We ran r2SCAN on monoclinic Al<sub>18</sub>Co<sub>8</sub>FeMn<sub>9</sub> (space group C2/m, #12) (remark: the magnetic order is undecided) and found that its net magnetic moment μ is 0.6 μ_B/atom. We ran r2SCAN on rhombohedral ThSmN<sub>2</sub> (space group R-3m, #166) (remark: 4f moments left out) and found that its net magnetic moment μ is 0.0 μ_B/atom. We ran r2SCAN on monoclinic BiBa<sub>3</sub>O<sub>6</sub> (space group P2<sub>1</sub>/c, #14) (remark: the magnetic order is undecided) and found that its net magnetic moment μ is 0.1 μ_B/atom. When tetragonal Ga<sub>3</sub>Cu<sub>12</sub>Ge (space group P4/mmm, #123) is calculated with r2SCAN, the net magnetic moment μ is 0.0 μ_B/atom.